DFT results

Compound  System  Method  Remark  Stacking energy relative to AbBcA BcCaB [meV per unit cell]  Vertical distance between the nearest atomic planes of adjacent layers [Å]  Dipole potential step (upper vacuum relative to lower vacuum) [mV]
bilayer of α-In2Se3-type In2Te3 (fourfold side down) midway between AbBcA BcCaB and AbBcA CaAbC stacking  sites lettered from the bottom, anions in capitals  LDA  not checked against measurements; rough, as the gap is nearly or fully closed; a layer's own planes slip at some shifts, so it may keep its form only by symmetry  48.08  3.157  -1469.8